With r2SCAN meta-GGA, we obtain for a dilute Al impurity in FePd₂ in I4/mmm (remark: it replaces Fe; with a chemical potential of -0.19 eV for the replaced atom) a solution energy relative to the elemental solute of -2.01 eV.

With r2SCAN meta-GGA, we obtain for a dilute S impurity in NbP (niobium monophosphide) in I4₁md (remark: it replaces P; with a chemical potential of -1.6 eV for the replaced atom) a solution energy relative to the elemental solute of -1.87 eV.